Compound; Case; Theory; Remark; Result
reaction MoCl5* + B* → MoCl4* + BCl* on the Mo(321) surface; -; RPBE//rev-vdW-DF2; this method puts whole depositions too far uphill; ΔE_r (each adsorbed species calculated separately) -0.48 eV
CH3NH2* → CH3* + NH2* on W(110); -; RPBE//rev-vdW-DF2; not checked against measurements; ΔE_r (each adsorbed species calculated separately) -0.97 eV
clean Ru(0001); "reaction HfCp(NMe2)3 → C11H22HfN3* + H* (by C-H scission; HfCp(NMe2)3 = (cyclopentadienyl)tris(dimethylamido)hafnium) at a full inhibitor layer of butanethiol (bound by BuSH → C4H9S* + ½ H2; 5.7 per nm²), less one molecule per cell,, 1.57 nm² supercell"; optB88-vdW//r2SCAN+rVV10; "not checked against measurements; a product has no bond to the surface, and might desorb"; reaction energy to the adsorbed products, relative to the separated reactants 0.29 eV
non-crystalline SiO2 with 4.1 surface OH groups per square nanometer; "reaction [C2H3O2]* + MoOCl4 → Cl* + [C2H3O2]MoOCl3 at a full inhibitor layer of acetic acid (bound by AcOH + OH* → C2H3O2* + H2O; 3.4 per nm²), less one molecule per cell,, 1.45 nm² supercell"; optB88-vdW//r2SCAN+rVV10; "not checked against measurements; one patch of a glass that a learned potential made; the slab has a lower form"; "reaction energy to the adsorbed products, relative to the separated reactants -0.80 eV; reaction energy including product desorption, relative to the separated reactants 0.23 eV"
the reaction MoO2Cl* → MoOCl* + O* on Si-terminated hexagonal MoSi2(10-11); -; r2SCAN+rVV10//rev-vdW-DF2; this method puts whole depositions too far uphill; ΔE_r (each adsorbed species calculated separately) 0.01 eV
the reaction AlH2(N(CH3)3)* → AlH(N(CH3)3)* + H* on Ir(111); -; r2SCAN+rVV10//rev-vdW-DF2; "this method puts whole depositions too far uphill; a bond is so stretched that an adsorbate may be little more than its pieces"; ΔE_r (each adsorbed species calculated separately) 0.01 eV
non-crystalline HfO2 with 6.7 surface OH groups per square nanometer; reaction O-H* + PH2(tBu) → O-PH(tBu)* + H2 (PH2(tBu) = (tert-butyl)phosphine), 1.19 nm² supercell; rev-vdW-DF2//r2SCAN+rVV10; "not checked against measurements; one patch of a glass that a learned potential made"; reaction energy from the separated reactants to the separated products, with the surface annealed -0.44 eV
decomposition step of surface-bound cyclic C(CCH3)CCHCHCH to cyclic C(CCH2)CCHCHCH plus adsorbed H on Al/Ni-terminated NiAl(110); -; optB88-vdW//rev-vdW-DF2; not checked against measurements; ΔE_r (each adsorbed species calculated separately) 0.14 eV
Rh(111) with 4.0 F per nm² on its terrace; etch step *RhF + *F → RhF2(g) (the Rh is an adatom, and takes F from the terrace), 0.99 nm² cell; RPBE//r2SCAN+rVV10; "not checked against measurements; its electronic state is in doubt; r2SCAN+rVV10's magnetism here may be an artefact"; "reaction energy excluding product desorption -0.19 eV; E_rxn to the adsorbed product (lowest-energy configuration found) -0.31 eV"